Calculated properties

crystal	space group	system	lab value	method	result
ScZr2C3 (scandium zirconium carbide)	I4/mmm	biaxial ε∥ = +4.5%, (110) plane	-	DFT-LDA	a 3.308 Å; unit-cell parameter c 14.46 Å; ρ 5.539 g/cm³; average nearest-neighbor distance ⟨dNN⟩ 2.265 Å; shortest Zr–X distance (X in the first shell) 2.265 Å; longest Zr bond length in the first coordination shell 2.412 Å
Ge2Si3	R3m	-	-	DFT (PBEsol)	a 3.905 Å; unit-cell parameter c 47.80 Å; ρ 3.623 g/cm³; average nearest-neighbor distance ⟨dNN⟩ 2.378 Å; shortest Ge–X distance (X in the first shell) 2.392 Å; longest Ge bond length in the first coordination shell 2.450 Å
W2SeTe3	P3m1	at a pressure of 2 GPa	-	PBE+D3(BJ)	a 3.414 Å; unit-cell parameter c 13.24 Å; ρ 10.30 g/cm³; average nearest-neighbor distance ⟨dNN⟩ 2.656 Å; shortest Te–X distance (X in the first shell) 2.705 Å; longest Te bond length in the first coordination shell 2.715 Å
YB6	Pm-3m	-	a = 4.102 Å (CaB6 type, polycrystal, prepared by borothermal method), density 3.695 g/cm³ (X-ray density, nominal MB6, X-ray lattice constants)	DFT (PBEsol)	a 4.076 Å; ρ 3.772 g/cm³; average nearest-neighbor distance ⟨dNN⟩ 1.816 Å
Sc3InAl2N6 (scandium indium aluminum nitride)	Cm	-	-	r2SCAN meta-GGA	a 12.08 Å; lattice parameter b 3.393 Å; unit-cell parameter c 7.893 Å; ρ 4.073 g/cm³; average nearest-neighbor distance ⟨dNN⟩ 1.977 Å; ∠(a, c) of the conventional cell 102.2 °
DyHf2Zr	Pmm2	-	-	DFT (PBEsol)	a 3.203 Å; lattice parameter b 5.120 Å; unit-cell parameter c 5.636 Å; ρ 10.97 g/cm³; average nearest-neighbor distance ⟨dNN⟩ 3.137 Å; shortest Dy–X distance (X in the first shell) 3.184 Å
MgO	Fm-3m	+4.5% biaxial strain in the (111) plane	unstrained MgO (periclase, Fm-3m): density 3.58 g/cm³ (298 K); unstrained MgO (rock salt, Fm-3m): a = 4.211 Å	DFT (PBEsol)	a 4.315 Å; ρ 3.341 g/cm³; average nearest-neighbor distance ⟨dNN⟩ 2.157 Å; shortest O–X distance (X in the first shell) 2.157 Å; longest O bond length in the first coordination shell 2.157 Å; εzz (z normal to the (111) plane) -1.643 %
Co2NiSi6 (cobalt nickel silicide)	P-3m1	-	-	r2SCAN meta-GGA	a 3.759 Å; unit-cell parameter c 9.261 Å; ρ 5.057 g/cm³; average nearest-neighbor distance ⟨dNN⟩ 2.284 Å; shortest Si–X distance (X in the first shell) 2.264 Å; longest Si bond length in the first coordination shell 2.664 Å